Crystal, Space group, Case, measured, Functional, Remark, Result
Mo-Ni compound MoNi, "P4/mmm, no. 123", -, -, DFT (PBE), -, DOS within ~0.2 eV of EF 1.105 states/eV per atom; Fermi velocity averaged over the Fermi surface 3.801 10⁵ m/s
C, R-3m, "sheet, 1 layer", -, rev-vdW-DF2, -, cleavage energy 0.32 J/m^2
zirconium oxide (ZrO2), "P42/nmc, no. 137", "neutral O vacancy defect, 24-atom cell", "undoped ZrO2 (tetragonal, P42/nmc): band gap = 5.8 eV", HSE03, -, calculated largest spacing between adjacent energy levels near the Fermi level 3.495 eV; calculated electronic gap between occupied and empty levels 1.739 eV
ordered Zr0.5Ti0.5N, "P4/mmm, no. 123", -, -, DFT (PBE), -, a-axis length 3.151 angstrom; lattice parameter c 4.438 angstrom; ρ_calc 6.296 g/cm³; mean nearest-neighbor separation 2.219 angstrom; minimum nearest-neighbour distance 2.219 angstrom
indium arsenide (InAs), "Cmc21, no. 36", "Te atom occupying an As lattice site, under +1.2% of biaxial strain in the (11-20) plane, 25% Te", -, DFT-LDA, -, a-axis length 4.413 angstrom; lattice constant b 7.464 angstrom; lattice parameter c 7.085 angstrom; avg. dopant–NN distance (4 neighbors) 2.844 angstrom; volumetric strain based on volume per atom 5.250 %
barium silicide (BaSi), -, "thin (100)-oriented layer, about 7 Å thick, with Sr for the outermost Ba", -, r2SCAN+D4, -, DOS within ~0.2 eV of EF 0.680 states/eV per atom
ordered Sn0.5Ge0.5S, "Pmc21, no. 26", "2D form, 1 layer", -, HSE06@PBE, doubtful, ionization energy 5.40 eV
lutetium yttrium oxide (LuYO3), "P3m1, no. 156", "(11-20) surface, 7.2 Å film", -, BLYP, -, ionization energy 4.33 eV
ordered ZnIn0.5AlGa0.5O4, "Cm, no. 8", -, -, DFT (PBE), -, formation energy referenced to the Cm phases of Zn2InAl3O8 and Zn2InGa3O8 12.78 meV/atom
ordered Hf0.5Zr0.5Br4, "P2, no. 3", "neutral Br vacancy defect (site 2 of 4), 30-atom cell", -, PBE+D3(BJ), -, mean radial displacement of the defect's first coordination shell (positive outward) 0.655 angstrom; max. displacement of host atoms 0.683 angstrom
ordered Mg0.25Zn0.75O, "P3m1, no. 156", -, -, DFT (PBE), -, a-axis length 3.293 angstrom; lattice parameter c 10.52 angstrom
indium scandium zinc oxide (InScZnO4), "R3m, no. 160", "(11-20) surface, 5.1 Å film", -, PW91, -, ionization energy 5.29 eV
TaLaN2F2(110) surface, "Cmc21, no. 36", 7.5 Å film, -, DFT (PBE), -, calculated E_gap 2.73 eV
Bi2O2Se, "I4/mmm, no. 139", "As atom occupying a Se lattice site, 1 in 5", -, DFT (r2SCAN), doubtful, total magnetic moment per cell 1 μ_B; largest single-site spin moment (m_max) 0.265 μ_B
Cd10Se8TeS, C222, -, -, DFT (PBE), -, ρ_calc 5.300 g/cm³; mean nearest-neighbor separation 2.666 angstrom; a-axis length 6.219 angstrom; lattice constant b 31.04 angstrom; lattice parameter c 6.218 angstrom; average distance between Te and its 4 nearest neighbours 2.824 angstrom
TaMoS3Se, P3m1, "As substituting for S (site 3 of 3), 8.33% As", -, rev-vdW-DF2, "doubtful: the average over energy may be far from the value at the Fermi level itself, and can even change the other way", DOS within ~0.4 eV of EF 0.387 states/eV per atom